DFT (r2SCAN) run on C2N2NbZr3 (R-3m) finished: electronic density of states near the Fermi level (within about 0.4 eV) = 0.301 states/eV per atom
r²SCAN+D3(BJ)-ATM run on V2Pt9Zn (P4/mmm), neutral Pt vacancy (site 3 of 4), 48-atom cell finished: electronic density of states near the Fermi level (within about 0.4 eV) = 0.762 states/eV per atom, spin polarization near the Fermi level = 36.38 %, net spin magnetization integrated over the cell = 7.222 Bohr magnetons, largest local spin magnetic moment μ_spin = 1.364 Bohr magnetons
r²SCAN+rVV10 run on Pt14VZn (P4/mmm), Pt-site Pd (site 1 of 5), 1 in 28 finished: electronic density of states near the Fermi level (within about 0.4 eV) = 1.008 states/eV per atom
hybrid DFT (HSE06) run on Cu2C3S3 (P-1), Ag substituting for Cu (site 3 of 3), 1 in 8 (remark: doubtful: the average over energy may be far from the value at the Fermi level itself, and can even change the other way) finished: electronic density of states near the Fermi level (within about 0.4 eV) = 0.109 states/eV per atom
r²SCAN+D3(BJ) run on Se8TaW3 (Imm2), Se-site Br (site 4 of 4), 1 in 16 finished: electronic density of states near the Fermi level (within about 0.4 eV) = 0.184 states/eV per atom
vdW-DF-C09 run on CoRu3Ta2 (R-3m) finished: electronic density of states near the Fermi level (within about 0.4 eV) = 1.198 states/eV per atom
TM run on InMg3Rh3 (R-3m), Rh-site Ir, 1 in 12 finished: electronic density of states near the Fermi level (within about 0.4 eV) = 0.313 states/eV per atom
TM run on MoSe8Ta2W (P1), neutral antisite W on the Se sublattice (site 5 of 8), 24-atom cell finished: electronic density of states near the Fermi level (within about 0.4 eV) = 0.333 states/eV per atom